With PBEsol, we obtain for trigonal Y3PtZn2 (P-3m1, no. 164) a C33 of 144.1 GPa, a C44 of 35.12 GPa, a Poisson's ratio ν_H in the Hill approximation of 0.304, an aggregate compressional wave velocity V_P of 4.198 km s⁻¹, a S-wave velocity of the polycrystalline material of 2.229 km s⁻¹ and a Debye temperature from elastic constants of 267.7 K.

Calculations on tetragonal Rb2ZrCl4Br2 (I4/m, no. 87) with PBEsol yield a C33 of 15.32 GPa, a C44 of 5.02 GPa, a Poisson's ratio ν_H in the Hill approximation of 0.296, an aggregate compressional wave velocity V_P of 2.235 km s⁻¹, a S-wave velocity of the polycrystalline material of 1.204 km s⁻¹ and a Debye temperature from elastic constants of 128.1 K.

With PBEsol, we obtain for tetragonal Ti6MoCu (I4/mmm, no. 139) a C33 of 171.3 GPa, a C44 of 64.20 GPa, a Poisson's ratio ν_H in the Hill approximation of 0.331, an aggregate compressional wave velocity V_P of 5.853 km s⁻¹, a S-wave velocity of the polycrystalline material of 2.944 km s⁻¹ and a Debye temperature from elastic constants of 393.6 K.

With PBEsol, we obtain for Al4AsSb3 (P3m1) a C33 of 117.9 GPa, a C44 of 23.88 GPa, a Poisson's ratio ν_H in the Hill approximation of 0.277, a Vickers hardness H_V from an empirical formula of 4.493 GPa, an aggregate compressional wave velocity V_P of 4.832 km s⁻¹ and a S-wave velocity of the polycrystalline material of 2.683 km s⁻¹.

Calculations on hexagonal Sc6Sb2P (P-62m, no. 189) with HSE06 yield a C33 of 156.8 GPa, a C44 of 68.82 GPa and a Poisson's ratio ν_H in the Hill approximation of 0.213.

Calculations on BaSr2Ca3 (P4/mmm) with PBEsol yield a C33 of 17.39 GPa, a C44 of 13.52 GPa and a Poisson's ratio ν_H in the Hill approximation of 0.323.

With PBEsol, we obtain for MgNi4As2 (P42/mnm) a C33 of 247.7 GPa, a C44 of 53.92 GPa, a Poisson's ratio ν_H in the Hill approximation of 0.370, an aggregate compressional wave velocity V_P of 5.362 km s⁻¹, a S-wave velocity of the polycrystalline material of 2.438 km s⁻¹ and a Debye temperature from elastic constants of 346.7 K.

With PBEsol, we obtain for monoclinic Ca3Pd2Au7 (C2/m, no. 12) (remark: doubtful: it relaxed to a cell whose proportions differ from the given one's by over 8%) a C33 of 173.1 GPa, a C44 of 31.19 GPa, a Poisson's ratio ν_H in the Hill approximation of 0.344, an aggregate compressional wave velocity V_P of 3.704 km s⁻¹, a S-wave velocity of the polycrystalline material of 1.805 km s⁻¹ and a Debye temperature from elastic constants of 223.3 K.